We ran WC on orthorhombic ordered PtGe0.5Si0.5 (Pmc21, No. 26) (uniaxial strain ∥ [100]: -0.8%) and found that its theoretical band gap is 0.0 eV.